Simulation summary

Crystal	System	Theory	Remark	Result
CH$_2$C–ScSi(010) adsorption system (scandium/silicon surface termination, Miller indices in the c < a < b setting)	-	RPBE//rev-vdW-DF2	the same calculation in rev-vdW-DF2 missed its lab check	formation energy w.r.t. CH$_4$(g) + H$_2$(g) 3.09 eV
amorphous TiO2 with 4.1 OH per nm²	reaction O-[C6H11]* + Hf(NMe2)4 → O-Hf(NMe2)3* + [C6H11]NMe2 (Hf(NMe2)4 = tetrakis(dimethylamido)hafnium) at a full inhibitor layer of 3-hexyne (bound by hexyne + H* → C6H11*; 2.7 per nm²), 1.46 nm² cell, gas at 10 Pa	transition-state theory on optB88-vdW//r²SCAN+rVV10	not checked against measurements; one patch of a glass that a learned potential made; with estimated vibrations	base-10 logarithm of the per-site net rate in s⁻¹ at 150 °C, assuming no competing reactions -6.8; base-10 logarithm of the per-site net rate in s⁻¹ at 250 °C, assuming no competing reactions -6.8; base-10 logarithm of the per-site net rate in s⁻¹ at 350 °C, assuming no competing reactions -6.7
α-GaN	copper at the gallium position, charge -1, spin 1/2, about Cs symmetry, nucleus: Cu with 4 N at 1.96 to 2.05 Å, part of the defect and with the most spin	PBEsol on HSE06 geometries	transition-metal guests' couplings missed their lab check; not a gapped ground state in this method; much of the isotropic part may be the PAW potential's error; the orbital term is left out, and may be large	isotropic hyperfine coupling constant a$_{iso}$ for ⁶³Cu -130 MHz
H$_2$SO$_4$-assisted hydrolysis of the Si–O bond in the SiO$_2$ cluster model Si(OSiH$_3$)$_2$F-OSiH$_3$ in aqueous solution	3 additional explicit water molecules, 1 M preassociated etchant, associative pathway	r²SCAN-D4/SMD//B3LYP-D4	this method missed its lab check	overall free-energy barrier ΔG‡ (25 °C, largest climb from the reactants or any earlier minimum) 68.1 kJ/mol; decadic logarithm of the Eyring–Polanyi rate per bond in s⁻¹ at 25 °C with the pre-formed etchant complex at 1 mol dm⁻³ 0.9
organosilicate glass (SiCOH) with two methyl groups to three Si (modelled as Si27C18O45H54)	reaction Si-CH3 + CH3OH → Si-OCH3 + CH4 of one molecule with one Si-CH3 bond, at one 1.85 Å bond picked as typical, with the attacked Si bonded to 3 O and 1 C, and the leaving C to 3 H and 1 Si at angles of 111°, 111° and 111° to the bond	rev-vdW-DF2 on r²SCAN+rVV10 geometries	barely checked against measurements; the glass is a bond-switching model; probably about 0.2 eV too low, to judge by coupled cluster on molecules	energy of the activated complex relative to the free gas and the bare glass 1.78 eV; energy barrier relative to the most stable pre-reaction complex at the bond 2.12 eV
Fe(CH$_3$N$_5$)(OH)(H$_2$O)$_4$²⁺ (aq)	octahedral, sextet, ligand bound by 1 ring N, protonated at ring N; ligand, in any protonation state: 5-aminotetrazolate	ωB97M-V/SMD//B3LYP-D4 with no outer waters	-	Fe charge in Knizia's intrinsic atomic orbital scheme 1.90 e; intrinsic atomic orbital charge on the 5-aminotetrazolate ligand 0.18 e; average intrinsic atomic orbital (IAO) charge per coordinated water molecule 0.11 e; hydroxo ligand charge q(OH) from IAO population analysis -0.53 e; most positive IAO partial charge among the hydrogen atoms 0.447 e; N$_α$ − N$_β$ on Fe 4.31
gaseous dimanganese decacarbonyl (Mn2(CO)10)	C atom (bonded to O and Mn; one of 10 alike), molecule in vacuo	HSE06 ΔSCF on r²SCAN+rVV10 geometries	its lab check passed, but lacked some of these elements	C 1s ionization potential (IP, relative to vacuum, aligned to one experimental line) 293.88 eV; ΔBE(C 1s) vs. gas-phase CH$_4$ (reference C bonded to 4 H) 3.04 eV
wurtzite AlN	oxygen-oxygen pair (O$_{\mathrm{N}}$–O$_{\mathrm{N}}$), charge state 0	r²SCAN	such values missed their lab check	defect-induced change in the 1s binding energy of one nitrogen atom 4.2 Å from the center of the defect (initial-state model, relative to the perfect crystal) 0.01 eV; defect-induced change in the 1s binding energy of one nitrogen atom 4.8 Å from the center of the defect (initial-state model, relative to the perfect crystal) -0.33 eV; defect-induced change in the 1s binding energy of one nitrogen atom 4.9 Å from the center of the defect (initial-state model, relative to the perfect crystal) -0.38 eV
pristine Rh(111) compared to a-SiO$_2$ with a surface OH density of 4.1 per nm²	initial uptake of HfCl4 with no inhibitor, 10 Pa precursor partial pressure	transition-state theory on optB88-vdW//r²SCAN+rVV10 (no better than guessing on published processes)	r2SCAN+rVV10 missed its lab check on sticking probabilities; first steps on ideal surfaces, not a film's selectivity; one patch of a glass that a learned potential made; the slab has a lower form; this approach missed its lab check on selectivity; uptake on Rh(111) may be too high	log10 of the uptake selectivity for Rh(111) over SiO$_2$ (ratio of rates) at 150 °C 0.0; log10 of the uptake selectivity for Rh(111) over SiO$_2$ (ratio of rates) at 250 °C 0.0
S vacancy near the interface of an amorphous HfO$_2$ layer on a WS$_2$ monolayer	1.5 Å inside the 1L-WS$_2$ from interface 1, site with 3 bonds to W	HISS	one site in one model; the same calculation in HSE06 missed its lab check	U_eff = E(q+1) + E(q−1) − 2E(q) at q = -1 0.79 eV
gaseous BH2(NCO)	name: (isocyanato)borane	ωB97M-V//ωB97X-D3(BJ)	not checked against measurements	first vertical ionization energy 10.98 eV; adiabatic IP 10.58 eV; EA (adiabatic) 0.20 eV; vertical photodetachment energy of the anion 0.30 eV
OOH on Rh(111)	-	rev-vdW-DF2	a bond is so stretched that an adsorbate may be little more than its pieces; some starts fell apart, so it may be short-lived	net Bader charge of the adsorbate -0.66 e; work-function difference between the surface with and without the adsorbate, one adsorbate per 1.01 nm² 0.16 eV; highest-frequency harmonic mode of the adsorbate 3609 1/cm
Al(CH3CH(CH2)CH3)2(acac) adsorbed on Al/Ni-terminated NiAl(110)	acac: acetylacetonate	detailed balance with unit sticking on r²SCAN+rVV10//rev-vdW-DF2	the same calculation in rev-vdW-DF2 missed its lab check on binding energies	log10(k$_d$/s⁻¹) for desorption at 200 °C 6.0; log10(k$_d$/s⁻¹) for desorption at 300 °C 8.7; log10(k$_d$/s⁻¹) for desorption at 400 °C 10.6
OH⁻ attack on an In(OH)$_2$(H$_2$O)-PH$_2$ cluster representing InP with In–P bond rupture in aqueous medium	3 further explicit waters, etchant at 1 mol/L, an alternative to the lowest path found, hydrolysis	DLPNO-CCSD(T)/CBS//B3LYP-D4 plus ωB97M-V/SMD solvation	this method missed its lab check; the metal has fewer neighbors than in many solids, so may react far more easily than its film; the metal may hold too few waters; ωB97M-V's barriers on metals are below measured ones	overall free-energy barrier ΔG‡ (25 °C, largest climb from the reactants or any earlier minimum) 120.0 kJ/mol
atomic F adsorbed on diamond(111), with one H on each top C atom	adsorbate density 1.14 nm^-2	r²SCAN+rVV10	the gap nearly closes, so it's sensitive to the cell and method; at best metastable, as a reacted form is lower in r2SCAN+rVV10	net Bader charge of the adsorbate -0.63 e; ΔE$_{vac}$ on adsorption 1.95 eV; adsorbate magnetic moment, Hirshfeld spin analysis, magnitude 0.30 Bohr magnetons
conversion of IrF$_6$* + SiCl$_3$* into IrF$_5$* + SiCl$_3$F* on the Si-terminated IrSi(011) slab (bulk cell with b < a < c)	-	optB88-vdW//rev-vdW-DF2	the same calculation in rev-vdW-DF2 missed its lab check; only an estimate, as no saddle converged; further bonds break past the saddle	E$_{TS}$ − E$_{IS}$, with the reactants adsorbed separately as the initial state 0.14 eV
aqueous etch step in which H$_3$PO$_4$ breaks the Si-O bond of the Ga-silicate cluster Si(OH)$_3$-OGa(OH)$_2$(H$_2$O)	3 added explicit waters, c(etchant) = 1 mol/L, along the associative path	PBE0-D3(BJ)/SMD//B3LYP-D4	this method missed its lab check; the change with temperature is unreliable; the metal has fewer neighbors than in many solids, so may react far more easily than its film; the metal may hold too few waters; forms with a further bridge, which can be much lower, were left out	log10 k (Eyring, per bond, k in s⁻¹, 80 °C, 1 M etchant) 3.9; log10 k (Eyring, per bond, k in s⁻¹, 160 °C, 1 M etchant) 3.9
reaction N2* → 2 N* on Si-terminated MnP-type RhSi(011) (axes b < a < c)	-	harmonic transition-state theory on optB88-vdW//rev-vdW-DF2	the same calculation in rev-vdW-DF2 missed its lab check on barriers; a much lower path may exist	log10 k$_{fwd}$ (s⁻¹) at 200 °C -22.4; log10 k$_{fwd}$ (s⁻¹) at 300 °C -16.9; log10 k$_{fwd}$ (s⁻¹) at 400 °C -13.0; lg(k$_{rev}$/s⁻¹) at 300 °C, site-normalised, unit coverages -0.8; log10 of the probability of reaction per surface impingement from the gas at 300 °C -28.8
low-density a-InGaZnO$_4$ (ρ = 4.75 g/cm³)	In atom (bonded to 5 O; 3.04 Å from the defect) at interstitial H (charge -1; as a hydroxyl; nearest metals Ga at 2.3 Å, Zn at 2.4 Å, In at 2.6 Å, Zn at 2.9 Å and In at 3.0 Å)	r²SCAN	not checked against measurements; a learned potential made the glass; metals trap two of the electrons, and in HSE06 such forms are almost never as stable as charge +1; without the cell's charged background, about 0.2 eV higher per unit of positive charge; with the core hole its sign may differ	In 1s BE shift (initial state only) vs. mean In BE of the defect-free film 0.08 eV; initial-state indium 1s core-electron binding energy minus that of the same atom without the defect -0.10 eV
w-Al$_{0.75}$Sc$_{0.25}$N:Y with Y at 16.7% of cation sites	(0001) film, +3% epitaxial strain, one Al$_{28}$Sc$_{12}$Y$_8$N$_{48}$ SQS supercell	LDA	the same calculation in r2SCAN+rVV10 missed its lab check	kt² 43.4 %
an isolated pair of neutral Ca and Sr atoms	lowest electronic state found, spin-unrestricted	scalar-relativistic Hartree-Fock	unlike r2SCAN's	net number of unpaired electrons at 0.6 Å 2; net number of unpaired electrons at 1.1 Å 6; net number of unpaired electrons at 1.2 Å 2; net number of unpaired electrons at 2.6 Å 0.00; net number of unpaired electrons at 2.8 Å 0.00
gaseous ZnHCl	name: chlorohydridozinc	ωB97M-V//ωB97X-D3(BJ)	-	Cl 3p character of the orbital vacated on vertical ionization 97 %; RMS radius of the orbital vacated by vertical ionization 1.2 Å
substitutional copper on an zirconium site in a-Ru$_{50}$Zr$_{50}$	averaged over the different sites	PBEsol on r²SCAN geometries	the same calculation in r2SCAN missed its lab check; a learned potential made the glass; only 1 site gave a value; sites were chosen for an easy hop of the host's atom	vacancy-assisted diffusion activation energy measured from the Zr self-diffusion value (difference of migration barriers, less the binding to the vacancy) 0.20 eV
Zn–In pair (neutral atoms, isolated)	unrestricted formalism, lowest electronic state obtained	scalar-relativistic ωB97M-V	unlike r2SCAN's	net number of unpaired electrons at 1.5 Å 1
HfO$_2$(001) (monoclinic phase, bare surface)	etch step *Hf + *OH + HBr(g) → *Hf-Br + H2O(g) (HBr turning OH into H2O; once the site has reacted with 1 HBr), 1.06 nm² surface cell	r²SCAN+rVV10	the reference surface relaxed to a lower form; the surface is metastable, as it has a lower form	d(Hf–Br) of the new bond in the product 2.54 Å
gas-phase dissociation HfCl3(OEt) → HfCl2(OEt) + Cl	-	PBE0-D3(BJ)//ωB97X-D3(BJ)	not checked against measurements	bond dissociation energy D_0 5.24 eV
reaction Ru(dmbd)(CO)3(g) + 4 chd(g) → Ru(s) + 2/3 dmbd(g) + 14/3 C6H6(g) + 1/3 CH3CCH(g) + 3 H2O(g)	chd: 1,3-cyclohexadiene, dmbd: 2,3-dimethylbutadiene	ωB97M-V with measured sublimation enthalpies	this method missed its lab check	reaction enthalpy at 298 K -2.71 eV
gas-phase reaction cyclo[CH2CH2CH2CH2CHCH] → chd + H2	chd: 1,3-cyclohexadiene	ωB97M(2)//PBE0-D3(BJ)	not checked against measurements	reaction enthalpy Δ$_r$H at T = 298 K 118.5 kJ/mol
the aqueous cleavage of the Si-C bond of Si(OSiH3)(OH)2-CH3 (a cluster model of a low-k organosilicate) by F⁻	3 further explicit waters, etchant at 1 mol/L, associative path	ωB97M-V/C-PCM//B3LYP-D4	this method missed its lab check	overall free-energy barrier ΔG‡ (25 °C, largest climb from the reactants or any earlier minimum) 158.4 kJ/mol; log10 k (Eyring, per bond, k in s⁻¹, 25 °C, 1 M etchant) -15.0
Al,Sc-codoped t-ZrO$_2$ (P42/nmc) with 6.25% Al and 6.25% Sc on the cation sublattice and 3.12% of O sites vacant for charge compensation	fully relaxed, single Zr$_{28}$Al$_2$Sc$_2$O$_{62}$ SQS	PBEsol	not checked against measurements; the tetragonal cell is distorted, and is tetragonal only on average	direction-averaged optical permittivity 5.35
(Zn, Ti)-codoped GaN in the rocksalt structure (8.33% and 8.33% of cation sites, respectively)	fully relaxed, single Ga$_{40}$Zn$_4$Ti$_4$N$_{48}$ SQS	r²SCAN+rVV10	not checked against measurements	cell parameter a 4.225 Å
gas-phase dissociative ionization e⁻ + Rh(cod) → Rh⁺ + cod + 2 e⁻	cod: 1,5-cyclooctadiene	r²SCAN-D4//ωB97X-D3(BJ)	not checked against measurements; an atom's spin-orbit lowering may be too small	0 K thermochemical threshold energy 10.85 eV